| crystal | space group | case | method | remark | result |
|---|---|---|---|---|---|
| AuAgCl<sub>6</sub> | R-3 | -1% biaxial strain in the (0001) plane | PBEsol+D3(BJ)-ATM | - | E<sub>strained</sub> − E<sub>unstrained</sub> 0.419 meV per atom; avg. in-plane stress (+ = tension) -0.318 GPa |
| SrLi<sub>2</sub>SiTe<sub>4</sub> | I-42m | +0.8% biaxial strain in the (001) plane | PBEsol+D3(BJ) | - | E<sub>strained</sub> − E<sub>unstrained</sub> 0.758 meV per atom; avg. in-plane stress (+ = tension) 0.558 GPa |
| CaIn<sub>2</sub>O<sub>4</sub> | Fd-3m | -1.2% biaxial strain in the (001) plane | SevenNet-0 (machine-learned potential) | - | E<sub>strained</sub> − E<sub>unstrained</sub> 1.447 meV per atom; avg. in-plane stress (+ = tension) -1.328 GPa |
| Mg<sub>2</sub>PN<sub>3</sub> | Cmc2<sub>1</sub> | -0.5% uniaxial strain along [001] | r2SCAN+D3(BJ) | - | E<sub>strained</sub> − E<sub>unstrained</sub> 0.131 meV per atom; applied uniaxial stress (σ > 0 for tension) -0.791 GPa |
| LaAuSn | P6<sub>3</sub>mc | -2% biaxial strain in the (0001) plane | PET-OMat-S (machine-learned potential) | - | E<sub>strained</sub> − E<sub>unstrained</sub> 9.023 meV per atom; avg. in-plane stress (+ = tension) -2.768 GPa |
| AgAlSe<sub>2</sub> | P3m1 | -0.5% biaxial strain in the (0001) plane | OFR2 | - | E<sub>strained</sub> − E<sub>unstrained</sub> 0.483 meV per atom; avg. in-plane stress (+ = tension) -0.648 GPa |
| WMo<sub>3</sub>Se<sub>4</sub>Te<sub>4</sub> | P3m1 | +1.12% shear strain between [1-100] and [11-20] | optB88-vdW | - | E<sub>strained</sub> − E<sub>unstrained</sub> 0.500 meV per atom; shear stress τ 0.584 GPa |
| RaMgPH | P3m1 | +1% biaxial strain in the (0001) plane, other dimensions held | rVV10+SOC | - | E<sub>strained</sub> − E<sub>unstrained</sub> 1.822 meV per atom; avg. in-plane stress (+ = tension) 1.231 GPa |
| ordered Sn<sub>0.125</sub>Ge<sub>0.25</sub>Si<sub>0.625</sub> | P-42m | +2% uniaxial strain along [001], other dimensions held | r2SCAN | - | E<sub>strained</sub> − E<sub>unstrained</sub> 3.760 meV per atom; applied uniaxial stress (σ > 0 for tension) 2.756 GPa |
| kesterite Cu2ZnSnSe4 | I-4 | +2% biaxial strain in the (001) plane | PBEsol | - | E<sub>strained</sub> − E<sub>unstrained</sub> 3.930 meV per atom; avg. in-plane stress (+ = tension) 1.376 GPa |
| Mg<sub>2</sub>ZnCdTe<sub>4</sub> | Pm | -1.2% biaxial strain in the (001) plane | SevenNet-l3i5 (machine-learned potential) | - | E<sub>strained</sub> − E<sub>unstrained</sub> 1.641 meV per atom; avg. in-plane stress (+ = tension) -0.649 GPa |
| γ-InSe | R3m | -3% biaxial strain in the (0001) plane, other dimensions held | r2SCAN+D3(BJ) | - | E<sub>strained</sub> − E<sub>unstrained</sub> 16.96 meV per atom; avg. in-plane stress (+ = tension) -3.229 GPa |
| clausthalite (PbSe) | - | +1.8% shear strain between [001] and [110] | GFN1-xTB (tight binding) | - | E<sub>strained</sub> − E<sub>unstrained</sub> 0.478 meV per atom; shear stress τ 0.333 GPa |
| rock-salt CaO | Fm-3m | +1.6% uniaxial strain along [110], other dimensions held | r2SCAN+D3(BJ) | - | E<sub>strained</sub> − E<sub>unstrained</sub> 2.436 meV per atom; applied uniaxial stress (σ > 0 for tension) 3.535 GPa |
| HfSnO4 | I-4m2 | +0.8% biaxial strain in the (110) plane | PBEsol | - | E<sub>strained</sub> − E<sub>unstrained</sub> 0.876 meV per atom; avg. in-plane stress (+ = tension) 1.411 GPa |
| tetradymite-type Bi2Te2Se | R-3m | +3% uniaxial strain along [1-100] | r2SCAN+D3(BJ) | - | E<sub>strained</sub> − E<sub>unstrained</sub> 5.240 meV per atom; applied uniaxial stress (σ > 0 for tension) 1.716 GPa |
| ZrTiO4 | C2 | -1.5% biaxial strain in the (001) plane | MS-PBEl | doubtful | E<sub>strained</sub> − E<sub>unstrained</sub> 3.452 meV per atom; avg. in-plane stress (+ = tension) -3.393 GPa |
| Be2Cd2ZnHgS6 | Cm | +1.5% shear strain between [100] and [010] | PBEsol | - | E<sub>strained</sub> − E<sub>unstrained</sub> 0.249 meV per atom; shear stress τ 0.264 GPa |
| Be<sub>2</sub>Mg<sub>2</sub>Se<sub>3</sub>Te | R3m | +2% uniaxial strain along [1-100], other dimensions held | LDA | - | E<sub>strained</sub> − E<sub>unstrained</sub> 2.302 meV per atom; applied uniaxial stress (σ > 0 for tension) 1.661 GPa |
| α-Zn2V2O7 | C2/c | +2% biaxial strain in the (001) plane | r2SCAN | - | E<sub>strained</sub> − E<sub>unstrained</sub> 3.229 meV per atom; avg. in-plane stress (+ = tension) 1.991 GPa |
| CsI<sub>2</sub> | C2/m | +4.5% shear strain between [010] and [100] | MACE-MPA-0+D3(BJ) (machine-learned potential) | - | E<sub>strained</sub> − E<sub>unstrained</sub> 0.649 meV per atom; shear stress τ 0.086 GPa |
| Sb<sub>2</sub>O<sub>5</sub> | Fdd2 | +2% biaxial strain in the (001) plane, other dimensions held | PBEsol | - | E<sub>strained</sub> − E<sub>unstrained</sub> 5.861 meV per atom; avg. in-plane stress (+ = tension) 3.225 GPa |
| Ga4Al3P3Sb4 | R3m | +6.75% shear strain between [0001] and [1-100] | PBEsol | - | E<sub>strained</sub> − E<sub>unstrained</sub> 11.49 meV per atom; shear stress τ 2.218 GPa |
| ScGa<sub>2</sub>AlN<sub>4</sub> | P-42m | -2.4% biaxial strain in the (100) plane | PET-OMat-S (machine-learned potential) | - | E<sub>strained</sub> − E<sub>unstrained</sub> 9.482 meV per atom; avg. in-plane stress (+ = tension) -5.348 GPa |
| NaSr<sub>2</sub>LaSe<sub>4</sub> | P2/m | -0.5% biaxial strain in the (001) plane | PBEsol | - | E<sub>strained</sub> − E<sub>unstrained</sub> 0.333 meV per atom; avg. in-plane stress (+ = tension) -0.376 GPa |
| MoN | P6<sub>3</sub>/mmc | +0.75% uniaxial strain along [0001] | PET-MAD-S 1.6 (machine-learned potential) | - | E<sub>strained</sub> − E<sub>unstrained</sub> 0.727 meV per atom; applied uniaxial stress (σ > 0 for tension) 3.282 GPa |
| AuIn<sub>3</sub>As<sub>2</sub>Te<sub>2</sub> | P-4m2 | +4.5% shear strain between [110] and [001] | r2SCAN+SOC | - | E<sub>strained</sub> − E<sub>unstrained</sub> 5.418 meV per atom; shear stress τ 1.256 GPa |
| BeCdSi2As4 | I-4 | -1.5% uniaxial strain along [001] | WC | - | E<sub>strained</sub> − E<sub>unstrained</sub> 1.136 meV per atom; applied uniaxial stress (σ > 0 for tension) -1.113 GPa |
| InAl4PAs4 | R3m | +0.75% uniaxial strain along [0001] | SevenNet-l3i5 (machine-learned potential) | - | E<sub>strained</sub> − E<sub>unstrained</sub> 0.418 meV per atom; applied uniaxial stress (σ > 0 for tension) 0.737 GPa |
| Ti3NiPd2Ge3 | Amm2 | +1.5% uniaxial strain along [100] | MACE-MPA-0 (machine-learned potential) | - | E<sub>strained</sub> − E<sub>unstrained</sub> 1.223 meV per atom; applied uniaxial stress (σ > 0 for tension) 1.759 GPa |
| K<sub>2</sub>CaH<sub>3</sub>F | Immm | -1% biaxial strain in the (001) plane | PET-MAD-S 1.6 (machine-learned potential) | - | E<sub>strained</sub> − E<sub>unstrained</sub> 0.910 meV per atom; avg. in-plane stress (+ = tension) -0.754 GPa |
| rock-salt TiC | - | +1.5% uniaxial strain along [110] | PET-OMat-S (machine-learned potential) | - | E<sub>strained</sub> − E<sub>unstrained</sub> 2.634 meV per atom; applied uniaxial stress (σ > 0 for tension) 5.507 GPa |